First-principles data

Within DFT (r2SCAN), amorphous BTaO4 on GaN (remark: a learned potential made the glass) is found to have an insulator mass density ρ of 4.90 g/cm^3 and a relative permittivity of the insulating film at optical frequencies of 3.14.

I-42d CuGaS2(110) on Cc Ga2Se3(010) was studied in r²SCAN+rVV10 with HSE06 band edges, where its valence band offset Ev(film) − Ev(substrate) equals 0.383 eV and its conduction band offset Ec(film) − Ec(substrate) equals 0.511 eV.

the RuO2 (100) (P4_2/mnm)/GeO2 (110) (P4_2/mnm) interface, fit 2 was studied in r²SCAN+rVV10, where its d_min (film–substrate) equals 2.39 Å and its interface dipole equals -0.0146 eV.

cubic pyrochlore Y2Ge2O7 was studied in DFT (r2SCAN), where its rigidity modulus equals 124 GPa and its Young's modulus equals 312 GPa.

Within r²SCAN+rVV10, the Al (111) (Fm-3m)/Ru (0001) (P6_3/mmc) interface, fit 2 is found to have a work of separation (WoS) of 5.10 J m⁻², a d_min (film–substrate) of 2.60 Å and a junction contact potential of -1.01 eV.

Zn2MnO3 [Pmc2_1, orthorhombic] was studied in DFT (r2SCAN), where its largest atom-resolved magnetic moment equals 3.93 μB, its saturation magnetization equals 0.00 T and its energy of the lowest non-ferromagnetic order relative to the ferromagnetic state equals -90 meV per magnetic atom.

Within r²SCAN+rVV10, Fddd TiSi2(001) on Pnma SrSnO3(010) (remark: this method failed a lab check: work of separation) is found to have a work of separation (WoS) of 2.31 J m⁻².

the Pt (100) (Fm-3m)/LiOH (001) (P4/nmm) interface was studied in r²SCAN+rVV10, where its d_min (film–substrate) equals 2.11 Å and its interface dipole equals 2.68 eV.

Fm-3m PrH2(111) on F-43m GaSb(110) was studied in r²SCAN+rVV10 with HSE06 band edges (remark: this method failed a lab check: a barrier's change between two metals on one substrate; 4f levels left out), where its n-type SBH equals 0.411 eV and its p-type SBH equals 0.203 eV.

Within DFT (r2SCAN), CdS (000-1) with a C49-TiSi2 overlayer is found to have an interface energy E_int of -0.365 J m⁻².

Within r²SCAN+rVV10, the FePt (001) (P4/mmm)/NaCl (100) (Fm-3m) interface is found to have a d_min (film–substrate) of 2.92 Å and an interface dipole of 1.29 eV.

the CaF2 (110) (Fm-3m)/GdTaO4 (001) (P2/c) interface was studied in r²SCAN+rVV10, where its work of separation (WoS) equals 1.05 J m⁻², its d_min (film–substrate) equals 2.22 Å and its interface dipole equals -1.88 eV.